Q: What does HSE06 give for Si on Hf's site near the interface of monoclinic HfO2(001) on amorphous SiO2 (1.3 Å into the monoclinic HfO2 from interface 1, at a site bonded to 7 O) (remark: one site in one model; this method missed its lab check)?
A: The 0/-2 transition energy with respect to the valence-band top of monoclinic HfO$_2$ is 5.11 eV, the depth of the 0/-2 charge transition level (CTL) below the CB edge of monoclinic HfO$_2$ is 0.57 eV, the (0/-2) charge transition level above the VBM of amorphous SiO$_2$ is 5.65 eV and the E$_{CBM}$(a-SiO$_2$) − ε(0/-2) is 1.82 eV.